compound  symmetry  system  functional  remark  result  experiment
ordered Ge0.375Si0.625  P-4m2  neutral H interstitial, supercell of 32 atoms, under germanium-rich conditions  MACE-MPA-0 (machine-learned potential)  -  formation energy 0.94 eV  -
MgIr2In  Fm-3m  Ca substituting for Mg, 1 in 8  HSE06  -  density of states within about 0.4 eV of the Fermi level 0.249 states/eV per atom  -
BaPd3Ga4  P4/mmm  neutral Ba vacancy, 32-atom supercell, referenced to the pure elements  SOGGA  doubtful: it includes the strain energy of another functional's geometry  formation energy 4.00 eV  -
(110)-oriented PtAu5Ag4 surface  P4/mmm  8.1 Å slab  N12  doubtful  density of states within about 0.2 eV of the Fermi level 0.383 states/eV per atom  -
(110)-oriented CeAgCd2 surface  Fm-3m  5.0 Å slab  GGA-PBEsol  -  mean distance to the nearest neighbour 3.035 Å; distance between the film's outermost nuclei 3.167 Å; shortest distance between two atoms 3.024 Å  -
Mg2Cu3Zn  P6_3/mmc  neutral antisite Mg on the Zn sublattice, supercell of 36 atoms  HSE06  -  density of states within about 0.4 eV of the Fermi level 0.288 states/eV per atom  -
Au3Cu2Ge  P4/mmm  -  LDA  -  density of states within about 0.2 eV of the Fermi level 0.321 states/eV per atom  -
manganese gallium nitride  R-3m  -  PBEsol+DMFT  -  largest lasting moment of a d shell in the paramagnet 1.269 μB; largest instantaneous moment of a d shell 2.314 μB  -
LiCe2O3H  Immm  -  HSE06  -  largest spin moment on one atom 0.907 μB  -
(11-20)-oriented SrGa2Si2 surface  P-3m1  6.3 Å slab  MS-PBEl  doubtful: it includes the strain energy of another functional's geometry  surface energy 0.63 J/m2  -
Ag2GeS3  Cc  -  MACE-MPA-0 (machine-learned potential)  -  shear modulus (Hill average) 13.86 GPa; Young's modulus (Hill average) 38.00 GPa; Poisson's ratio (Hill average) 0.370; longitudinal speed of sound in a polycrystal 3.804 km/s; transverse speed of sound in a polycrystal 1.726 km/s; elastic Debye temperature 204.1 K  -
CsVP2S7  C2  neutral S vacancy (site 2 of 4), supercell of 33 atoms  r²SCAN  -  net spin moment of the cell 6 μB; largest spin moment on one atom 1.807 μB  -
ordered Cd0.4Zn0.6Se0.4Te0.6  Cm  -  GGA-PBEsol  -  lowest optical phonon at the zone centre (negative if imaginary) 39.67 cm⁻¹  -
Ge9C  Imm2  -  PET-MAD-S 1.6 (machine-learned potential)  without LO-TO splitting  highest zone-center phonon 602 cm-1  -
Ag2Cr2SiS6  C2/m  P substituting for S (3-fold site), 1 in 18  HSE06  not the ground state; doubtful: it includes the strain energy of another functional's geometry  substitution energy 2.44 eV  -
LaSc5Zn4  -  film, in (101) orientation,, ~10 Å thick, indexed on the ordered crystal's axes, outermost Sc replaced by Hf  HSE06  -  computed band gap 0.00 eV  -
IrPtPd4Ge8  P-1  -  rMS-RPBEl  -  computed band gap 0.00 eV  -
Al7P4As3  P1  neutral P vacancy (site 2 of 2), 28-atom cell  GGA-PBEsol  doubtful: the moment doesn't fit the electron count, so bands are partly filled on this k-mesh  computed widest gap near the Fermi level 0.512 eV; computed gap between filled and empty levels 0.000 eV  -
Y2Zn2Al  -  film, in (100) orientation,, ~10 Å thick, indexed on the ordered crystal's axes, outermost Y replaced by La  HSE12s  -  computed band gap 0.00 eV  -
TaMo2ReSe8  Pmm2  Nb incorporated on the Mo sublattice (site 2 of 2), 1/4 substitution  rVV10  -  density of states within about 0.4 eV of the Fermi level 0.387 states/eV per atom; net spin moment of the cell 0.000 μB; largest spin moment on one atom 0.000 μB  -
KAuGa2Te4  I-4  -  r²SCAN  -  volume 33.1 Å³/atom  -
SnPb5S3Te2Se  Cm  -  mBJ  doubtful  hole mass (harmonic mean over directions) 0.247 m_e  -
PbCdZn6Se8  P-42m  neutral Li interstitial, 32-atom supercell, referenced to the pure elements  r²SCAN  -  formation energy 0.15 eV  -
Ca2SnS4  Ama2  neutral Sn-on-Ca antisite (8-fold site), 28-atom cell  LAK  -  computed widest gap near the Fermi level 2.806 eV; computed gap between filled and empty levels 2.806 eV  undoped Ca2SnS4 (orthorhombic): band gap 2.32 eV
(11-20)-oriented Nb2CN surface  P-6m2  7.5 Å slab  r²SCAN  -  density of states within about 0.2 eV of the Fermi level 0.612 states/eV per atom  -
(010)-oriented Cu2ZnGeS2Se2 surface  Pmn2_1  13.2 Å slab  HSE06  -  ionization potential 5.62 eV  -
Ba2Ga3Sn  Pmm2  -  r²SCAN  -  density of states within about 0.4 eV of the Fermi level 0.419 states/eV per atom  -
Cd4ZnSeTe4  Cm  neutral Te vacancy (site 4 of 4), 30-atom cell  GW (G0W0@r²SCAN)  -  computed widest gap near the Fermi level 1.465 eV; computed gap between filled and empty levels 1.465 eV  -
ZnP2O4H4  Pmma  neutral Zn vacancy, 44-atom supercell, referenced to the pure elements  r²SCAN+D3(BJ)-ATM  -  formation energy 7.29 eV  -
(010)-oriented La2YScO6 surface  P2_1/c  11.8 Å slab  r²SCAN  -  surface energy 1.15 J/m2  -
wurtzite indium mononitride  P6_3mc  -  r²SCAN  -  lattice constant a 3.551 Å; lattice constant c 5.728 Å; density 6.839 g/cm³; mean distance to the nearest neighbour 2.163 Å; mean distance from N to its 4 nearest neighbours 2.166 Å  a = 3.533, c = 5.692 Å, density 6.88 g/cm³ (wurtzite, 300 K)
Cs3CdBr5  I4/mcm  Al incorporated on the Cd sublattice, 1/4 substitution  GGA-PBEsol  doubtful  net spin moment of the cell 0.500 μB; largest spin moment on one atom 0.151 μB  -